Compound, Space group, Case, Theory, Remark, Result
ZrIrIn, Pnma, 193Ir Mössbauer spectrum, r²SCAN, -, quadrupole splitting (Ir) 3.99 mm/s; field gradient Vzz (Ir) 24.6 ×10²¹ V/m²; field gradient's asymmetry (Ir) 0.57
tetragonal MgMn2RuC, P4/mmm, -, r2SCAN+SOC, -, "orbital moments (spins along c, Mn) 0.012 μB; orbital moments (spins along a, Mn) 0.026 μB"
orthorhombic Ba2YGaTe5, Cmc2_1, -, r2SCAN+rVV10, -, "rms displacement at 298 K (Ga, a) 0.113 Å; rms displacement at 298 K (Ga, b) 0.123 Å; rms displacement at 298 K (Ga, c) 0.129 Å; rms displacement at 298 K (Te, a) 0.106 Å; rms displacement at 298 K (Te, b) 0.119 Å; rms displacement at 298 K (Te, c) 0.119 Å"
orthorhombic La3InO6, Cmc2_1, "magnesium-for-indium substitution, at the allowed chemical potentials that minimize its formation energy", r2SCAN with HSE06 band edges, -, formation energy with Fermi level in mid gap 0.33 eV
monoclinic PbMn(PO4)2, C2/m, -, r2SCAN+SOC, -, "orbital moments (spins along [−0.59 0.09 1], Mn) -0.017 μB; orbital moments (spins along [1 −0.54 0.74], Mn) -0.017 μB"
rhombohedral FrGdSe2, R-3m, -, r2SCAN+SOC, -, "orbital moments (spins along [0.18 0.35 1], Gd) 0.020 μB; orbital moments (spins along a, Gd) 0.018 μB"
WMo3Te2Se6, P3m1, holes, r2SCAN+SOC, "The undoped crystal's own electrons and holes change the coefficient by 10 μV/K or more up to 10¹⁸ per cm³ at 600 K and up to 10²⁰ at 900 K, and the second set's often at heavier doping and lower temperature too. Those values, of which some even have their sign reversed, hang on the gap, and on giving electrons and holes the same relaxation time. r2SCAN usually makes a gap too narrow. HSE06 gives these bands a gap of 0.83 eV", Seebeck coefficient at 300 K (doping 1e+21 per cm³) 32 μV/K
tetragonal VRh3Al2, P4/mmm, -, r2SCAN+SOC, -, magnetic anisotropy constant 0.16 MJ/m³; magnetic anisotropy energy 0.078 meV per magnetic atom
tetragonal FeRhGe, P4/nmm, -, r2SCAN+SOC, -, "orbital moments (spins along c, Fe) 0.050 μB; orbital moments (spins along a, Fe) 0.048 μB; orbital moments (spins along a, Rh) 0.014 μB"
tetragonal LaYCu2O2S2, P4mm, -, r2SCAN+SOC, -, undoped conductivity over relaxation time (900 K) 5.2e-05 ×10¹⁸ per Ω m s
monoclinic Sr4Ir2Zn3, C2/m, Ir-193 Mossbauer data, r²SCAN, -, quadrupole splitting (Ir) 3.41 mm/s; field gradient Vzz (Ir) 21.1 ×10²¹ V/m²; field gradient's asymmetry (Ir) 0.54
monoclinic BaAuSe3, P2_1/m, hole transport, HSE06+SOC, -, Seebeck coefficient at 600 K (doping 1e+18 per cm³) 0 μV/K
alpha-Al2O3, -, chlorine-hafnium pair (Cl_O–Hf_Al), HSE06, -, binding energy (positive if they attract) (Cl_O(+1) + Hf_Al(+1) → Cl_O–Hf_Al(+2)) -0.47 eV; binding energy (positive if they attract) (Cl_O(+1) + Hf_Al(0) → Cl_O–Hf_Al(+1)) 0.29 eV
NbCo3In2, P4/mmm, -, r2SCAN+SOC, -, magnetic anisotropy constant 0.16 MJ/m³; magnetic anisotropy energy 0.030 meV per magnetic atom
monoclinic Ba3Ta2S8, P2/m, -, HSE06+SOC, -, "undoped conductivity over relaxation time (best conducting, 600 K) 1e-05 ×10¹⁸ per Ω m s; undoped conductivity over relaxation time (second, 600 K) 6e-06 ×10¹⁸ per Ω m s; undoped conductivity over relaxation time (third, 600 K) 4.8e-06 ×10¹⁸ per Ω m s"
tetragonal YV2Al4, I4/mmm, -, r²SCAN, -, energy above hull 10 meV/atom